The band of the Zr-O stretch of O bonded to Mo and three Zr (mixed with the Mo-O stretch of O bonded to Mo and three Zr; Zr-O stretch of O bonded to Mo and Zr; one mode per cell) at the reacting site after the step O-H* + MoO2Cl2 → O-MoO2Cl* + HCl on hydroxylated (-111) surface of monoclinic ZrO₂ with 4.5 bridging OH groups per nm² (in-plane cell area of 1.3 nm²) was studied in rev-vdW-DF2 (remark: such values missed their lab check in r2SCAN+rVV10; the product may have lower forms; less sure, as it couples to atoms that were held), where its harmonic wavenumber equals 509 cm-1.
Within rev-vdW-DF2 on r2SCAN+rVV10 geometries, the reaction Si-H + H2 → Si-H + H2 of one molecule with one Si-H bond in hydrogenated amorphous silicon carbonitride (SiCN:H) with 21% H (modelled as Si46N32C26H28) (at one 1.49 Å bond picked for a low transition state, with the attacked Si bonded to 1 H, 1 N and 2 C, and the leaving H to 1 Si) (remark: barely checked against measurements; the glass is a bond-switching model; other bonds change too; this glass's gap and easiest reactions may be those of defects; probably about 0.2 eV too low, to judge by coupled cluster on molecules) is found to have a transition-state energy (relative to the free gas and the empty glass) of 2.11 eV and an activation barrier (from the molecule's lowest state beside the bond) of 2.29 eV.
An In atom (bonded to 6 O; 3.75 Å from the defect) at interstitial H (charge -1; as H on metal; nearest metals Zn at 1.7 Å, In at 1.9 Å, In at 2.2 Å, In at 2.8 Å and In at 3.2 Å) in In-Ga-Zn oxide (amorphous, 3:1:2 metal atomic ratio) was studied in HSE06 on r2SCAN geometries (remark: such values missed their lab check, which had only other elements; a learned potential made the glass; usually not the lowest form at this charge), where its quadrupole coupling C_Q of ¹¹⁵In equals -215 MHz.
Interstitial S in Mo2C (Pbcn) (another low site, S takes a site of C and pushes that atom out, S next to 6 Mo and 1 C, host C displaced off the lattice sites, 0.47 Å from the nearest ideal C site) was studied in r2SCAN meta-GGA (remark: not checked against measurements; the lowest interstitial has a host atom off its site, which may take a high barrier to reach), where its relative energy (above r2SCAN's most stable site, which has S next to 6 Mo, host C displaced off the lattice sites; without zero-point energy) equals 0.03 eV.
Within transition-state theory on r2SCAN+rVV10 with PBEsol's prefactor, a single Mn adatom at an A step (with a square microfacet) of Hf(0001) (remark: this method missed its lab check on barriers; the search for paths was incomplete; a saddle lies slightly off the traced path; functionals disagree on its spin; the slab's magnetism may be an artefact; the prefactor is assumed, and may be tenfold off) is found to have a rate per path of descending the step by exchange (25 °C) of 2.8e-06 s⁻¹, a rate per path of descending the step by exchange (100 °C) of 0.010 s⁻¹, a rate per path of descending the step by exchange (250 °C) of 120 s⁻¹ and a rate per path of descending the step by exchange (400 °C) of 22000 s⁻¹.
Within r2SCAN+rVV10//rev-vdW-DF2, the reaction ZrCpCl3* → ZrCl3* + (Cp)* on Si-terminated ZrSi2(021) (axes c < a < b) (remark: this method puts whole depositions too far uphill) is found to have a reaction energy (each species adsorbed separately) of 0.01 eV.
the elementary step N₂O* → N₂* + O* on C₆H₆-covered Mo(110) with 1.7 preadsorbed C₆H₆ per nm² (in-plane cell area 1.75 nm²) was studied in harmonic transition-state theory on RPBE//rev-vdW-DF2 (remark: an adsorbed state may be short-lived; it may split as it lands), where its log10 of the forward rate constant in s⁻¹ (200 °C) equals 12.9, its log10 of the forward rate constant in s⁻¹ (300 °C) equals 12.9 and its log10 of the forward rate constant in s⁻¹ (400 °C) equals 13.0.
Within r2SCAN meta-GGA, Cl trapped at a vacancy in Ag (Fm-3m) (Cl next to 12 Ag, including the vacancy's formation, Cl taken from HCl with release of H2) (remark: not checked against measurements) is found to have a solution energy (without zero-point energy) of 0.95 eV and a solution energy (with zero-point energy) of 0.92 eV.
bond scission in SiF₂CH₃* yielding SiFCH₃* + F* on Si-terminated HfSi(210) (axes chosen so that b < c < a) was studied in optB88-vdW//rev-vdW-DF2 (remark: not checked against measurements), where its reaction energy (each species adsorbed separately) equals -0.17 eV.
Within GGA-PBEsol, the band of the Si-O stretch of OH bonded to Hf and Si (one mode per cell) at the reacting site before the step O-HfCl2(OH)* + H2O → O-HfCl(OH)2* + HCl (earlier: HfCl4 binds at O-H and loses Cl as HCl, then H2O replaces the grafted group's Cl with OH, releasing HCl) on alpha-cristobalite SiO₂ (101) surface carrying 4.9 × 10¹⁴ single silanols/cm² (in-plane cell area of 1.6 nm²) is found to have a mean length of the stretching bonds of 1.686 Å.
Within PBEsol on r2SCAN geometries, Bi migration by the vacancy mechanism in TiTaN2 (I41/amd) (an ordered alloy, on N's site, paired with a vacancy of N) (remark: not checked against measurements) is found to have a solute-vacancy binding energy (positive if they attract) of 1.23 eV.
Within r2SCAN meta-GGA, the (Li_Ga + Mn_Ga) complex in wurtzite GaN (#186) (charge -2, Cs symmetry, local vibrational mode: the 4th highest of 8, mostly of atoms other than the defect's Li, in a phonon gap) (remark: its lab check passed, but had no case like this) is found to have an isotope shift of the harmonic wavenumber (⁶Li in place of ⁷Li at the defect's Li) of 3.4 cm-1 and an isotope shift of the harmonic wavenumber (¹⁵N in place of ¹⁴N at an N 2.03 Å from the defect's Li) of -6.9 cm-1.